{"compound": "ZnEt2 adsorbed on GaAs(110), with one OH on each top Ga and one H on each top As", "system": "coverage 0.74 per nm², intact", "method": "r2SCAN+rVV10", "remark": "the surface is metastable, as it has a lower form", "net Bader charge on the adsorbate [e]": -0.03, "vacuum level shift on adsorption [eV]": 0.11}
{"compound": "NH3 adsorbed on Mo(321) with an F precoverage of 10.8 nm⁻²", "system": "1.11 nm² cell", "method": "rev-vdW-DF2", "net Bader charge on the adsorbate [e]": 0.16, "work function change on adsorption [eV]": -0.64, "highest harmonic wavenumber of the adsorbate [cm-1]": 3457}